Calculated properties

According to r²SCAN, the 119Sn nuclear gamma resonance (NGR) spectrum of Sr2ZnSn3 (Cm, No. 8) has a mean isomer shift against CaSnO3 or SnO2 of 1.99 mm/s.
According to r²SCAN, CuSbTe (P2_13, No. 198) has a states at the Fermi level of 0.51 per eV per atom.
According to r2SCAN+rVV10, Rb2Ag2NpSe4 (C2/m, No. 12) has an electrons per atom (filled shells, Rb 4p) of 6.0, a band centre from the valence band top (filled shells, Rb 4p) of -11.11 eV, an electrons per atom (filled shells, Ag 4d) of 9.8, a band centre from the valence band top (filled shells, Ag 4d) of -3.82 eV, an electrons per atom (filled shells, Np 6d) of 2.3 and an electrons per atom (filled shells, Np 5f) of 4.0.
At the r²SCAN level, Sc2Ir3Zn (P-3m1, No. 164) shows a wavelength (dip in reflectance) of 390 nm and a reflectance (dip in reflectance) of 36 %.
According to r²SCAN, La8Co3 (R-3, No. 148) has a bulk modulus of 26 GPa.
According to r2SCAN+rVV10, P2TeS6 (R3, No. 146) has a bulk modulus of 22 GPa.
According to r²SCAN, In2SnS4 (Cmcm, No. 63) has a distance to the next valence band of 0.16 eV.
According to r²SCAN, WCrAsO (P4/nmm, No. 129) has a shear modulus of 40.3 GPa, a Young's modulus of 108 GPa, a Poisson ratio of 0.35, a density of 7.80 g/cm³, a hydrostatic bulk modulus of 108 GPa and a universal anisotropy index of 2.8.
At the r2SCAN+U shifted to the HSE06 gap level, BaFe(SO4)2 (P-1) shows an onset of direct absorption at 1 per μm of 4.84 eV, a calculated onset above band gap of 0.63 eV, an onset of direct absorption at 10 per μm of 6.58 eV, a direct absorption at 589 nm of 0.00 per μm and an efficiency of an ideal solar cell 0.5 μm thick by direct absorption of 0.0 %.
According to r2SCAN+U, VB2O4 (C2/c) has an electron mass (along b) of 2.5 m_e, an electron mass (normal to the bc plane) of 6.4 m_e and an electron mass (along c) of 21 m_e.
According to r²SCAN, Mn2AgZn9 (P4/mmm) has an electrons per atom (filled shells, Mn 3d) of 5.9, a band centre from the Fermi level (filled shells, Mn 3d) of -2.84 eV, an electrons per atom (filled shells, Ag 4d) of 9.8, a band centre from the Fermi level (filled shells, Ag 4d) of -5.73 eV, an electrons per atom (filled shells, Zn 3d) of 10 and a band centre from the Fermi level (filled shells, Zn 3d) of -7.77 eV.
According to r²SCAN, SrFeN2 (P-1, No. 2) has an electron mass (at 6° from [1−11]) of 1.8 m_e, an electron mass (at 20° from [111]) of 3.3 m_e and an electron mass (at 17° from [10−1]) of 27 m_e.
As measured, ZnF2 (P42/mnm) has a cohesive energy of 3.63 eV per atom (heats of formation). As measured, ZnF2 (tetragonal, P42/mnm) has a density of 4.84 g/cm³. According to r²SCAN, zinc fluoride (Pa-3, No. 205) has an energy above hull of 33 meV/atom, a cohesive energy of 3.63 eV/atom and a density of 5.44 g/cm³.
At the r2SCAN+rVV10 level, Zr(NH3)F4 (P-1, No. 2) shows a mean Bader charge (Zr) of 2.87 e, a mean Bader charge (N) of -1.20 e, a mean Bader charge (H) of 0.44 e and a mean Bader charge (F) of -0.75 e.
At the r2SCAN+rVV10 level, EuSn3I8 (R-3m) shows a mean Bader basin volume (Eu) of 21.7 Å³, a mean Bader basin volume (Sn) of 25.3 Å³ and a mean Bader basin volume (I) of 49.4 Å³.
At the r2SCAN+U level, Ba2Bi2CuMgF14 (C2/c, No. 15) shows an energy above hull of 64 meV/atom, a density of 5.75 g/cm³ and a formation energy with spin-orbit coupling of -3.075 eV/atom.
At the r²SCAN level, RaAl2O(BO3)2 (R32) shows a volume of 15 Å³ per atom.
At the r²SCAN level, Sc6Pt5Ga (P2/m, No. 10) shows a wavelength (dip in reflectance) of 420 nm and a reflectance (dip in reflectance) of 25 %.
According to r²SCAN, MgCu2Ga (Fm-3m, No. 225) has a states at the Fermi level of 0.20 per eV per atom.
According to r2SCAN+rVV10, Sr2GaBr (P2_1/m, No. 11) has a nearest neighbours (Ga–Ga) of 2.77 Å, a nearest neighbours (Sr–Ga) of 3.21 Å and a nearest neighbours (Sr–Br) of 3.29 Å.
According to r2SCAN+U+rVV10, MnCl2·2H2O (C2/m, No. 12) has a gap slope with pressure of 49.8 meV/GPa, a calculated gap slope with log volume of -1.17 eV, a calculated least direct gap slope with log volume of -1.16 eV, a log moment slope with log volume of 0.03 and a hydrostatic bulk modulus of 23.5 GPa.
At the r²SCAN level, CaMg2 (I4/mmm, No. 139) shows a quadrupole coupling size (Mg) of 0.312 MHz and a highest NQR line (Mg) of 0.093 MHz.
According to r²SCAN, BaZn2Al3 (P6/mmm) (remark: metallic, and in good metals electrons carry most of the heat) has an electronic thermal conductivity by Wiedemann Franz at 300 K of 52 W/(m K), a bulk over shear modulus of 1.52, a longitudinal sound speed of 4.93 km/s, a transverse sound speed of 2.92 km/s, a mean sound speed of 3.23 km/s, a Debye temperature of 350 K and a minimum lattice thermal conductivity of 0.79 W/(m K).
According to r²SCAN, Ba2AgAl3Ge4 (P-4m2) has an absorption of a small sphere in water (400 to 700 nm) of 12 μm²/μm³ and an absorption of a small sphere in water (700 to 1350 nm) of 6.0 μm²/μm³.
According to r²SCAN, Hf4Ni3Al16 (P4/mmm, No. 123) has an interband ε2 (0.5 eV) of 94, an interband ε2 (0.75 eV) of 56, an interband ε2 (1 eV) of 36, an interband ε2 (1.25 eV) of 31, an interband ε2 (1.5 eV) of 27 and an interband ε2 (2 eV) of 21.
At the HSE06 level, Na4ThMo4O16 (I4_1/a, No. 88) shows a calculated band gap of 5.4 eV.
At the r²SCAN level, TiAgAl2 (P4/mmm, No. 123) shows a states at the Fermi level of 0.54 per eV per atom.
At the r²SCAN level, Zr2MoAl (P4/mmm, No. 123) shows an energy of formation of -0.3 eV per atom.
According to r²SCAN, La3CuAl3Sn2 (P-62m, No. 189) has an interband ε2 (3 eV) of 16 and an interband ε2 (5 eV) of 6.8.
According to r²SCAN, ErFe2B2 (I4/mmm, No. 139) has an electrons per atom (filled shells, Er 5d) of 2.2, a band centre from the Fermi level (filled shells, Er 5d) of -3.54 eV, an electrons per atom (filled shells, Fe 3d) of 6.7, a band centre from the Fermi level (filled shells, Fe 3d) of -2.61 eV, an electrons per atom (filled shells, B 2p) of 2.6 and a band centre from the Fermi level (filled shells, B 2p) of -3.20 eV.
According to r²SCAN, Ba13Y6F43 (R3, No. 146) has a net moment of 0.0 μB per atom.
According to r²SCAN, EuAu5 (P6/mmm, No. 191) has a mean interband ε2 from 800 to 2500 nm of 27.